formula & space group & system & functional & remark & formation energy per atom [eV atom⁻¹] & experiment \\
\hline
Hf2ZrTiO8 & Pmm2 & - & vdW-DF-cx & - & -3.48 & - \\
rhombohedral Al$_{3}$Ni$_{2}$ & No. 166 & - & AM05 & - & -0.33 & Al3Ni2 (P-3m1): formation enthalpy = -67.5 kcal/mol, or -0.585 eV/atom (298 K) \\
rhombohedral Al$_{2}$InGaO$_{6}$ & No. 146 & - & SevenNet-l3i5 (machine-learned potential) & - & -2.31 & - \\
orthorhombic Ti$_{2}$WGe$_{6}$ & No. 21 & - & PET-OMAD-S (machine-learned potential) & - & -0.36 & - \\
tetragonal Hf$_{2}$NiPtGe$_{2}$ & No. 115 & - & DFT-PBEsol & - & -0.87 & - \\
monoclinic HfSnS$_{4}$ & No. 12 & - & PBE+D3(BJ) & - & -1.05 & - \\
monoclinic In$_{5}$GaP$_{3}$As$_{3}$ & No. 8 & - & revPBE & doubtful: it includes the strain energy of another functional's geometry & -0.25 & - \\
orthorhombic Hf$_{3}$SiO$_{8}$ & No. 65 & - & DFT-PBE & doubtful: it includes the strain energy of another functional's geometry & -3.21 & - \\
hexagonal Ta$_{2}$AsP & No. 187 & - & PET-OMat-S (machine-learned potential) & - & -0.72 & - \\
orthorhombic PtPdGe$_{2}$ & No. 31 & - & DFT-PBE & doubtful: it includes the strain energy of another functional's geometry & -0.47 & - \\
WMo$_{2}$S$_{3}$Se$_{3}$ & - & two-dimensional crystal & DFT-PBE & - & -0.76 & - \\
orthorhombic CoNiSi$_{2}$ & No. 26 & - & DFT-PBE & - & -0.51 & - \\
tetragonal Cs$_{2}$Pb$_{2}$BrCl$_{5}$ & No. 139 & - & DFT-PBEsol & - & -1.53 & - \\
monoclinic Cs$_{3}$KPb$_{2}$O$_{6}$ & No. 6 & - & DFT-PBEsol & - & -1.28 & - \\
rhombohedral Cd$_{3}$ZnS$_{2}$Se$_{2}$ & No. 160 & - & PET-OMat-S (machine-learned potential) & - & -0.63 & - \\
monoclinic SnSi$_{4}$GeC$_{4}$ & No. 8 & - & revPBE & doubtful: it includes the strain energy of another functional's geometry & 0.25 & - \\
orthorhombic HfPdSi & No. 62 & - & DFT-PBEsol & - & -1.03 & - \\
rhombohedral silver tantalate & No. 167 & - & DFT-PBEsol & - & -2.05 & - \\
monoclinic zirconium tetrachloride & No. 13 & - & vdW-DF-C09 & doubtful: it includes the strain energy of another functional's geometry & -2.10 & formation enthalpy = -234.17 kcal/mol (298 K, chlorination calorimetry) \\
LaScGe2Si2 & P2 & - & DFT-PBEsol & doubtful: it includes the strain energy of another functional's geometry & -0.49 & - \\
Bi3Se4 & R-3m & sheet, 1 layer & PET-MAD-S 1.6 (machine-learned potential) & doubtful: it includes the strain energy of another functional's geometry & -0.33 & - \\
orthorhombic MgCd$_{2}$ZnS$_{2}$O$_{2}$ & No. 38 & - & MACE-MPA-0 (machine-learned potential) & - & -1.26 & - \\
WMoPt2 & Pmm2 & - & MACE-MPA-0 (machine-learned potential) & - & -0.29 & - \\
trigonal cadmium germanium nitride & No. 156 & - & PW91 & doubtful: it includes the strain energy of another functional's geometry & 0.23 & - \\
monoclinic PdCo$_{2}$IrSi$_{8}$ & No. 10 & - & DFT-PBE & doubtful: it includes the strain energy of another functional's geometry & -0.39 & - \\
monoclinic WMoTe$_{4}$ & No. 6 & - & PBE+D3(BJ) & - & -0.17 & - \\
monoclinic Ag$_{3}$In & No. 12 & - & DFT-PBE & - & -0.01 & - \\
orthorhombic SrMgHfTiO$_{6}$ & No. 25 & - & SevenNet-l3i5 (machine-learned potential) & - & -3.03 & - \\
cubic Li$_{6}$VBr$_{8}$ & No. 225 & - & DFT-PBEsol & doubtful: it includes the strain energy of another functional's geometry & -1.53 & - \\
Rh2SbSe8 & P-1 & - & PET-OMAD-S (machine-learned potential) & - & -0.28 & - \\
monoclinic Ti$_{2}$TaPd$_{3}$SiGe$_{2}$ & No. 6 & - & SevenNet-0 (machine-learned potential) & - & -0.68 & - \\
InGaAl4As6 & C222 & - & DFT-r2SCAN & doubtful: it includes the strain energy of another functional's geometry & -0.56 & - \\